Simulation summary

hybrid DFT (HSE06) predicts that CdB$_{2}$SiO$_{6}$ (space group R$\bar{3}$) has a heat of formation of -2.3 eV per atom. DFT (r2SCAN) predicts that Zr$_{2}$TaCN (space group C2) has an electron-phonon coupling constant λ of 0.338 and an electron mean free path at 300 K of 6.100 nm. PET-OMAD-S (machine-learned potential) gives BaTeSe$_{2}$ (space group P4mm) a Hill-averaged shear modulus G$_{H}$ of 18.09 GPa, an E$_{VRH}$ of 46.66 GPa, a second-order elastic constant C$_{11}$ of 87.35 GPa, a second-order elastic constant C$_{12}$ of 39.43 GPa, a second-order elastic constant C$_{13}$ of 12.86 GPa and a second-order elastic constant C$_{33}$ of 50.46 GPa. DFT (PBEsol) predicts that HgCd$_{5}$S$_{4}$Te$_{2}$ (space group R3) has a bulk modulus K of 51 GPa. DFT (PBEsol) gives TaPt (space group Pmma) (remark: without LO-TO splitting) a top zone-centre optical mode of 181 1/cm. optB88-vdW predicts that TiWS$_{2}$Te$_{2}$ (space group P$\bar{6}$m2) (+2% uniaxial strain parallel to [11$\bar{2}$0]) has an atomic volume of 23 Å3/atom. PBEsol+SOC gives L10 FeCo a calculated bandgap of 0.0 eV. In experiments on FeCo (phase not stated), the band gap is 0 eV (metallic, no gap). PET-OMAD-S (machine-learned potential) predicts that MgCdV2O7 (space group C2) has a bulk modulus K of 93 GPa. DFT (PBEsol) gives MnAgZnIn (space group P4mm) (-1.5% uniaxial strain parallel to [110]) (remark: doubtful: it relaxed to a cell whose proportions differ from the given one's by over 8%; without LO-TO splitting) a top zone-centre optical mode of 221 1/cm. DFT (PBEsol) gives CsRbTe (space group F-43m) a static dielectric constant κ of 6. SevenNet-l3i5 (machine-learned potential) predicts that Ti$_{3}$ReNi$_{2}$ (space group P4/mmm) (remark: doubtful: it relaxed to a cell whose proportions differ from the given one's by over 8%) has a maximum zone-centre vibrational frequency of the computational cell of 236.8 1/cm. SevenNet-l3i5+D3(BJ) (machine-learned potential) gives HgGaAlTe$_{3}$Se (space group P1) an elastic Debye temperature θ$_{D}$ of 172.7 K.